With CCSD(T)//PBE0-D3(BJ), we obtain for the gas-phase reaction MgCl(NMe2) → MgCl + NMe2 (remark: not checked against measurements) a bond dissociation energy at 298 K (as an enthalpy) of 283.7 kJ mol⁻¹. With PBE0-D3(BJ), we obtain for the gas-phase reaction RhCp(CO)(CNMe) → RhCp(CNMe) + CO (CNMe: methyl isocyanide) (remark: not checked against measurements; a ground state's spin is unsure) a bond dissociation energy at 298 K (as an enthalpy) of 245.2 kJ mol⁻¹ and an entropy of reaction at 298 K and 1 bar of 160 J/(mol K). Calculations on the gas-phase reaction ZnF(OH) → Zn(OH) + F with ωB97M-V//PBE0-D3(BJ) yield a bond dissociation energy at 298 K (as an enthalpy) of 511.4 kJ mol⁻¹, a reaction Gibbs energy, ΔrG, at T = 298 K and p = 1 bar of 471 kJ mol⁻¹, a reaction Gibbs energy, ΔrG, at T = 500 K and p = 1 bar of 444 kJ mol⁻¹ and a reaction Gibbs energy, ΔrG, at T = 700 K and p = 1 bar of 417 kJ mol⁻¹. Calculations on the gas-phase reaction MoO(NEt2)4 → MoO(NEt2)3 + NEt2 with PBE0-D3(BJ) (remark: not checked against measurements) yield a bond dissociation energy at 298 K (as an enthalpy) of 133.2 kJ mol⁻¹ and an entropy of reaction at 298 K and 1 bar of 251 J/(mol K). With r2SCAN-D4//PBE0-D3(BJ), we obtain for the gas-phase reaction SnCl2 → SnCl + Cl (remark: spin-orbit coupling is treated only roughly) a bond dissociation energy at 298 K (as an enthalpy) of 385.0 kJ mol⁻¹. Calculations on the gas-phase reaction SiMe3(StBu) → SiMe3 + StBu with PBE0-D3(BJ) (remark: not checked against measurements) yield a bond dissociation energy at 298 K (as an enthalpy) of 361.7 kJ mol⁻¹ and an entropy of reaction at 298 K and 1 bar of 182 J/(mol K). With ωB97M(2)//PBE0-D3(BJ), we obtain for the gas-phase reaction TaFCl4 → TaCl4 + F a bond dissociation energy at 298 K (as an enthalpy) of 515.9 kJ mol⁻¹. With ωB97M-V//PBE0-D3(BJ), we obtain for the gas-phase reaction Te(OSiMe3)2 → Te(OSiMe3) + OSiMe3 (remark: not checked against measurements) a bond dissociation energy at 298 K (as an enthalpy) of 291.3 kJ mol⁻¹, a reaction Gibbs energy, ΔrG, at T = 298 K and p = 1 bar of 233 kJ mol⁻¹, a reaction Gibbs energy, ΔrG, at T = 500 K and p = 1 bar of 191 kJ mol⁻¹ and a reaction Gibbs energy, ΔrG, at T = 700 K and p = 1 bar of 149 kJ mol⁻¹. Calculations on the gas-phase reaction GeMe3(CH2tBu) → GeMe3 + CH2tBu with PBE0-D3(BJ) yield a bond dissociation energy at 298 K (as an enthalpy) of 310.5 kJ mol⁻¹ and an entropy of reaction at 298 K and 1 bar of 200 J/(mol K). With ωB97M-V//PBE0-D3(BJ), we obtain for the gas-phase reaction PtI → Pt + I (remark: not checked against measurements; spin-orbit coupling is treated only roughly; a ground state's spin is unsure; the program warned about an electronic state) a bond dissociation energy at 298 K (as an enthalpy) of 213.2 kJ mol⁻¹, a reaction Gibbs energy, ΔrG, at T = 298 K and p = 1 bar of 184 kJ mol⁻¹, a reaction Gibbs energy, ΔrG, at T = 500 K and p = 1 bar of 164 kJ mol⁻¹ and a reaction Gibbs energy, ΔrG, at T = 700 K and p = 1 bar of 144 kJ mol⁻¹. With ωB97M(2)//PBE0-D3(BJ), we obtain for the gas-phase reaction ZnCp2 → ZnCp + Cp (remark: not checked against measurements) a bond dissociation energy at 298 K (as an enthalpy) of 253.9 kJ mol⁻¹. Calculations on the gas-phase reaction YCl2I → YCl2 + I with PBE0-D3(BJ) (remark: not checked against measurements) yield a bond dissociation energy at 298 K (as an enthalpy) of 367.1 kJ mol⁻¹ and an entropy of reaction at 298 K and 1 bar of 124 J/(mol K). Calculations on the gas-phase reaction Pt(CO)3 → Pt(CO)2 + CO with PBE0-D3(BJ) (remark: not checked against measurements) yield a bond dissociation energy at 298 K (as an enthalpy) of 99.9 kJ mol⁻¹ and an entropy of reaction at 298 K and 1 bar of 146 J/(mol K). Calculations on the gas-phase reaction La(tBu)Cl2 → LaCl2 + tBu with r2SCAN-D4//PBE0-D3(BJ) (remark: not checked against measurements) yield a bond dissociation energy at 298 K (as an enthalpy) of 226.7 kJ mol⁻¹. Calculations on the gas-phase reaction GeH3I → GeH2I + H with PBE0-D3(BJ) yield a bond dissociation energy at 298 K (as an enthalpy) of 325.6 kJ mol⁻¹ and an entropy of reaction at 298 K and 1 bar of 126 J/(mol K). With ωB97M-V//PBE0-D3(BJ), we obtain for the gas-phase reaction SnCl(OH)3 → SnCl(OH)2 + OH (remark: not checked against measurements) a bond dissociation energy at 298 K (as an enthalpy) of 362.1 kJ mol⁻¹, a reaction Gibbs energy, ΔrG, at T = 298 K and p = 1 bar of 319 kJ mol⁻¹, a reaction Gibbs energy, ΔrG, at T = 500 K and p = 1 bar of 289 kJ mol⁻¹ and a reaction Gibbs energy, ΔrG, at T = 700 K and p = 1 bar of 260 kJ mol⁻¹. With r2SCAN-D4//PBE0-D3(BJ), we obtain for the gas-phase reaction ReCp(CO)2(PEt3) → ReCp(CO)2 + PEt3 (remark: not checked against measurements) a bond dissociation energy at 298 K (as an enthalpy) of 304.0 kJ mol⁻¹. Calculations on the gas-phase reaction CF → C + F with CCSD(T)//PBE0-D3(BJ) yield a bond dissociation energy at 298 K (as an enthalpy) of 539.5 kJ mol⁻¹. Calculations on the gas-phase reaction CoCp(CO)(CNMe) → CoCp(CO) + CNMe (CNMe: methyl isocyanide) with PBE0-D3(BJ) (remark: this method missed its lab check) yield a bond dissociation energy at 298 K (as an enthalpy) of 132.6 kJ mol⁻¹ and an entropy of reaction at 298 K and 1 bar of 151 J/(mol K). With PBE0-D3(BJ), we obtain for the gas-phase reaction Ga(tfac)3 → Ga(tfac)2 + tfac (tfac: trifluoroacetylacetonato) (remark: not checked against measurements) a bond dissociation energy at 298 K (as an enthalpy) of 374.2 kJ mol⁻¹ and an entropy of reaction at 298 K and 1 bar of 216 J/(mol K). With PBE0-D3(BJ), we obtain for the gas-phase reaction SbF3 → SbF2 + F a bond dissociation energy at 298 K (as an enthalpy) of 472.6 kJ mol⁻¹ and an entropy of reaction at 298 K and 1 bar of 143 J/(mol K). With CCSD(T)//PBE0-D3(BJ), we obtain for the gas-phase reaction SnH2(AsH3) → SnH2 + AsH3 (remark: not checked against measurements) a bond dissociation energy at 298 K (as an enthalpy) of 47.8 kJ mol⁻¹. With r2SCAN-D4//PBE0-D3(BJ), we obtain for the gas-phase reaction ZnMe(NC4H8) → ZnMe + NC4H8 (NC4H8: pyrrolidino) (remark: not checked against measurements) a bond dissociation energy at 298 K (as an enthalpy) of 260.9 kJ mol⁻¹. Calculations on the gas-phase reaction Si(CH2tBu)(NMe2)3 → Si(NMe2)3 + CH2tBu with ωB97M(2)//PBE0-D3(BJ) yield a bond dissociation energy at 298 K (as an enthalpy) of 375.8 kJ mol⁻¹.